Q: What does r2SCAN + SOC give for Cs4InSbCl12 in P4/mmm?
A: The SOC-induced valence-band spin splitting is 0.00 meV, the valence-band spin-splitting coefficient α is 0.00 eV Å, the spin-orbit-induced spin splitting in the conduction band is 0.00 meV and the spin-splitting coefficient α_CB is 0.00 eV Å.

Task: estimate the r2SCAN+U result for the rubidium indium chromium fluoride RbIn2CrF6 in Pnnm.
Answer: V/N 18.8 Å³ per atom

Task: estimate the r²SCAN result for Hf4PdGa3 intermetallic in Pmm2.
Answer: minimum Ga–Ga interatomic distance 2.52 Å, first-neighbor distance r(Pd–Ga) 2.61 Å, first-neighbor distance r(Hf–Pd) 2.74 Å and first-neighbor distance r(Hf–Ga) 2.75 Å

Task: estimate the r²SCAN result for the strontium tungsten sulfide SrW6S8 in R-3.
Answer: Sr-4d N(E_F) per eV per Sr atom 0.17, W-5d N(E_F) per eV per W atom 1.01 and S-3p N(E_F) per eV per S atom 0.29

Task: estimate the r2SCAN + SOC result for ordered GeSe0.25S0.75 in P-1.
Answer: SOC-induced valence-band spin splitting 0.00 meV, valence-band spin-splitting coefficient α 0.00 eV Å, spin-orbit-induced spin splitting in the conduction band 0.00 meV and spin-splitting coefficient α_CB 0.00 eV Å

Task: estimate the HSE06 result for Sr2CoRhO5 in Cmc21.
Answer: calculated energy gap 2.18 eV

Task: estimate the r²SCAN result for Zr3NiPdAuAl3 in P-6.
Answer: imaginary part of the interband dielectric function at 0.5 eV 58, imaginary part of the interband dielectric function at 0.75 eV 49, imaginary part of the interband dielectric function at 1 eV 45, imaginary part of the interband dielectric function at 1.25 eV 40, imaginary part of the interband dielectric function at 1.5 eV 25 and imaginary part of the interband dielectric function at 2 eV 21

Task: estimate the r2SCAN+U result for MgCr3(SO4)6 in R3.
Answer: enthalpy of formation -1.80 eV atom⁻¹

Q: What does r²SCAN give for In2Ga8Al in P4/mmm?
A: The average net Bader charge per In atom is 0.24 e, the average net Bader charge per Ga atom is -0.20 e and the average net Bader charge per Al atom is 1.09 e.

Task: estimate the r²SCAN result for CsRbGeO3 in C2/m.
Answer: average net Bader charge per Cs atom 0.86 e, average net Bader charge per Rb atom 0.86 e, average net Bader charge per Ge atom 2.31 e and average net Bader charge per O atom -1.34 e

Q: What does r2SCAN+rVV10 give for SiAsCl in R3m?
A: The effective mass of conduction electrons within the a–b plane is 0.25 m_e and the electron effective mass along [001] is 0.95 m_e.

Task: estimate the r2SCAN+rVV10 result for PSe in P21/c.
Answer: elastic stiffness C44 6.0 GPa, elastic stiffness C55 4.9 GPa, elastic stiffness C66 5.0 GPa, elastic stiffness C15 1.4 GPa, elastic stiffness C25 -0.1 GPa and elastic stiffness C35 -0.4 GPa